First-principles data

With TM, we obtain for rhombohedral Ti2NiAl3 in R-3m (constrained to the Hf2NiAl3 lattice) a magnetic moment of 0.00 μB/atom.
With hybrid DFT (HSE06), we obtain for hexagonal TiSe (titanium monoselenide) in P63/mmc (constrained to the TiPo lattice) (remark: without LO-TO splitting) a highest zone-center phonon of 159 cm-1.
With DFT (r2SCAN), we obtain for monoclinic CoNiSi2 in P21 a shortest distance from Si to its first shell of neighbours of 2.295 Å and a longest distance from Si to its first shell of neighbours of 2.759 Å.
With PET-OMat-S (machine-learned potential), we obtain for tetragonal MoRu4Cu in I422 a formation energy of 0.45 eV/atom.
With WC, we obtain for tetragonal U2BiN2 in I4/mmm (under biaxial strain of +0.8% in the (001) plane) a density of states within about 0.2 eV of the Fermi level of 1.642 states/eV per atom, a spin polarisation near the Fermi level of 96.99 % and a largest spin moment on one atom of 1.371 μB.
Calculations on orthorhombic Fe3CoNi8 in Cmmm with PET-OMat-S (machine-learned potential) yield a bulk modulus of 170 GPa.
With MACE-MPA-0 (machine-learned potential), we obtain for rhombohedral Co2PtNi3 in R-3m a lowest optical phonon at the zone centre (negative if imaginary) of 90.88 cm⁻¹.
Calculations on trigonal PbMn2F6 in P-31m (AFM, alternating (11-20) planes) with hybrid DFT (HSE06) (remark: doubtful: it includes the strain energy of another functional's geometry) yield an energy relative to the ferromagnetic start of -0.16 meV per Mn atom.